Q: What does DFT-HSE06 give for the point defect Bi_{Sn} (site 1 of 3) in monoclinic LaPtSn2 [P21/m] (sublattice concentration 1/16)?
A: The substitution energy is 0.39 eV.